[LAK on r²SCAN geometries] amorphous InGaZnO₄ generated with a cooling rate of 270 K/ps, In atom (bonded to 5 O; to 6 O without the defect; 2.39 Å from the defect) at an O vacancy (charge 0; the missing O was bonded to 2 In and 2 Zn; nearest metals Zn at 1.5 Å, Zn at 1.9 Å, In at 1.9 Å, In at 2.4 Å and Ga at 3.5 Å) (remark: such values missed their lab check, which had only other elements; a learned potential made the glass): ¹¹⁵In NQCC (C_Q) = 280 MHz